| Formula | Symmetry | System | Method | Remark | MLIP energy of adjacent coadsorbed H2O fragments (MLIP-relaxed structures) [eV] |
|---|---|---|---|---|---|
| Mn3CoB4(0 1 2) slab | Pm | - | PET-MAD, on structures that it relaxed and DFT didn't | on the MnB side of (012), next to B and Mn | -1.13 |
| TiMnB3 | Cmcm | (131) surface | PET-MAD, on structures that it relaxed and DFT didn't | on (131), O next to B, Mn and Ti, H to B and Ti | -2.15 |